DD-r2SCAN predicts that S on O's site in InGaZnO4 (P2/m) (with its cations ordered, on the O site with 1 Ga + 3 In neighbours at a mean 2.15 Å, net spin 1 μB at charge +5 and 0 μB at charge +4, in a metastable form at charge +4) (remark: it has rearranged away from the named sites; one charge is never the lowest (negative U); an unsure charge correction) has a mass-weighted atomic displacement between the relaxed +5 and +4 charge states of 2.97 amu^½ Å and a peak atomic displacement for the +5/+4 charge-state pair of 0.36 Å.

transition-state theory on rev-vdW-DF2//r2SCAN+rVV10 gives ethanethiol adsorbed on methylated amorphous SiO₂ with 2.8 Si-CH₃/nm² and 1.4 OH/nm² (model of SiOCH) (surface cell area 1.45 nm²) (remark: not checked against measurements; one patch of a glass that a learned potential made; the slab may have a lower form) an activation energy of non-dissociative desorption at 250 °C (Arrhenius) of 0.49 eV, a log10 k_des (k_des in s⁻¹) for desorption of the intact molecule at 150 °C of 10.2, a log10 k_des (k_des in s⁻¹) for desorption of the intact molecule at 250 °C of 11.3, a log10 k_des (k_des in s⁻¹) for desorption of the intact molecule at 350 °C of 12.0 and a log10 k_des (k_des in s⁻¹) for desorption of the intact molecule at 450 °C of 12.6.

r2SCAN on r2SCAN+rVV10 geometries gives the adsorbed product of the step Si-H* + Si2Cl6 → Si-Si(SiCl3)Cl2* + HCl (SiCl3 = trichlorosilyl) on H-terminated Si(100)-(2×1) (one H per dimer atom) (adsorbate coverage of 0.85 per nm²) (remark: the product may have lower forms) a vacuum level (VL) shift due to the adsorbate, referenced to the adsorbate-free surface of 0.30 eV.

r²SCAN gives the Σ75 (7-51)[11-2] symmetric tilt grain boundary in bcc Mo a smallest distance between two Mo atoms of 2.38 Å.

r2SCAN+rVV10 predicts that a C atom (bonded to 3 H and O) of intact adsorbed MeOH on clean (0001) surface of ruthenium (adsorbate coverage of 0.99 per nm²) has a bond distance R(C–H) of 1.09 Å, a bond distance R(C–O) of 1.44 Å and a height relative to the topmost heavy atom of the surface before adsorption of 3.1 Å.